Sr2LaNbO6 [I4/m] | AM05 | ΔE relative to R-3: 29.02 meV/atom